With LDA, we obtain for CuInSSe (I212121) (-3% biaxial strain in the (001) plane) an E(ε) − E(0) of 9.779 meV/atom and an average of the two in-plane principal stresses (tension taken as positive) of -2.397 GPa.
Calculations on AlGaSb$_2$ (R3m) (sheared by +1.12% between the [1$\bar{1}$00] and [11$\bar{2}$0] axes) with CHGNet 0.3.0+D3(BJ) (machine-learned potential) yield an E(ε) − E(0) of 0.114 meV/atom and a τ of 0.057 GPa.
Calculations on tricobalt tetrasulfide (Co$_3$S$_4$) (Fd$\bar{3}$m) (+0.8% [001] uniaxial strain) with PET-MAD-S 1.6 (machine-learned potential) yield an E(ε) − E(0) of 0.580 meV/atom and a uniaxial tensile stress (negative in compression) of 1.563 GPa.
With SevenNet-l3i5+D3(BJ) (machine-learned potential), we obtain for Zn$_3$CdMgO$_5$ (R3m) (-1.5% isotropic strain within the (10$\bar{1}$0) plane) an E(ε) − E(0) of 3.072 meV/atom and an average of the two in-plane principal stresses (tension taken as positive) of -2.531 GPa.
With GFN1-xTB (tight binding), we obtain for GeSiC2 (R3m) (+1% biaxial strain in the (11-20) plane) an E(ε) − E(0) of 3.015 meV/atom and an average of the two in-plane principal stresses (tension taken as positive) of 4.031 GPa.
Calculations on magnetite (ferroferric oxide) (-1% [001] uniaxial strain) with SevenNet-l3i5 (machine-learned potential) yield an E(ε) − E(0) of 0.317 meV/atom and a uniaxial tensile stress (negative in compression) of -0.834 GPa.
Calculations on cadmium sulphide (CdS) (P6$_3$/mmc) (+1% isotropic strain within the (11$\bar{2}$0) plane) with PBE yield an E(ε) − E(0) of 1.224 meV/atom and an average of the two in-plane principal stresses (tension taken as positive) of 0.952 GPa.
Calculations on klockmannite CuSe (P63/mmc) (+0.8% uniaxial strain along [0001]) with PET-OMat-S (machine-learned potential) yield an E(ε) − E(0) of 0.444 meV/atom and a uniaxial tensile stress (negative in compression) of 0.872 GPa.
With PET-OMat-S (machine-learned potential), we obtain for Na2Pd3Ni3Ge4 (P6/mmm) (-1% uniaxial strain along [0001]) an E(ε) − E(0) of 0.656 meV/atom and a uniaxial tensile stress (negative in compression) of -1.253 GPa.
With EAM (force field), we obtain for CuAgMg (Imma) (ε = +2% along [010], all other strain components zero) an E(ε) − E(0) of 2.438 meV/atom and a uniaxial tensile stress (negative in compression) of 2.179 GPa.
With PBE, we obtain for In7P6As (Imm2) (-1.5% uniaxial strain along [001], other dimensions held) an E(ε) − E(0) of 1.858 meV/atom and a uniaxial tensile stress (negative in compression) of -1.322 GPa.
With r2SCAN, we obtain for lithium ditungstate (Li$_2$W$_2$O$_7$) (P$\bar{1}$) ((001)-plane biaxial strain: +2%, cell clamped out of plane) an E(ε) − E(0) of 4.425 meV/atom and an average of the two in-plane principal stresses (tension taken as positive) of 3.225 GPa.
With PET-OMat-S (machine-learned potential), we obtain for Cs2O (R-3m) (-3% biaxial strain in the (0001) plane, other dimensions held) an E(ε) − E(0) of 5.366 meV/atom and an average of the two in-plane principal stresses (tension taken as positive) of -0.782 GPa.
Calculations on Cd3ZnSe2Te2 (P3m1) (-4.5% uniaxial strain along [0001]) with r2SCAN yield an E(ε) − E(0) of 12.16 meV/atom and a uniaxial tensile stress (negative in compression) of -2.693 GPa.
With PET-MAD-S 1.6 (machine-learned potential), we obtain for InBNSb (P3m1) (+1.5% biaxial strain in the (11-20) plane, other dimensions held) an E(ε) − E(0) of 4.906 meV/atom and an average of the two in-plane principal stresses (tension taken as positive) of 2.968 GPa.
With MACE-MPA-0 (machine-learned potential), we obtain for BiLa$_2$FeO$_6$ (R$\bar{3}$) (-0.8% [1$\bar{1}$00] uniaxial strain) an E(ε) − E(0) of 0.334 meV/atom and a uniaxial tensile stress (negative in compression) of -0.900 GPa.